First-principles data

| compound | case | theory | remark | result |
|---|---|---|---|---|
| amorphous gallium-zinc oxide (1:5 Ga:Zn) | Zn atom (bonded to 4 O; 3.63 Å from the defect) at an O vacancy (charge +2; the missing O was bonded to 1 Ga and 2 Zn; nearest metals Zn at 2.0 Å, Zn at 2.7 Å, Ga at 2.7 Å, Zn at 2.8 Å and Zn at 3.0 Å) | HSE06 on r²SCAN geometries | such values missed their lab check; a learned potential made the glass; includes a lasting rearrangement of the glass | nuclear quadrupole coupling constant C_Q of ⁶⁷Zn 41.6 MHz |
| amorphous indium-zinc oxide (1:2 In:Zn) | Zn atom (bonded to 4 O; 3.52 Å from the defect) at interstitial H (charge -1; as H on metal; nearest metals Zn at 1.7 Å, Zn at 1.7 Å, Zn at 2.6 Å, Zn at 2.7 Å and Zn at 2.9 Å) | DFT (r2SCAN) | such values missed their lab check; a learned potential made the glass; usually not the lowest form at this charge; includes a lasting rearrangement of the glass | nuclear quadrupole coupling constant C_Q of ⁶⁷Zn 24.8 MHz; asymmetry η_Q of the quadrupole coupling tensor 0.32 |
| amorphous indium-zinc oxide (1:5 In:Zn) | Zn atom (bonded to 4 O; to 3 O without the defect; 3.05 Å from the defect) at an O vacancy holding one H (charge +1; as H on metal; the missing O was bonded to 1 In and 3 Zn; nearest metals Zn at 2.1 Å, Zn at 2.2 Å, Zn at 2.4 Å, In at 2.4 Å and Zn at 3.1 Å) | HSE06 on r²SCAN geometries | such values missed their lab check; a learned potential made the glass | nuclear quadrupole coupling constant C_Q of ⁶⁷Zn -25.3 MHz |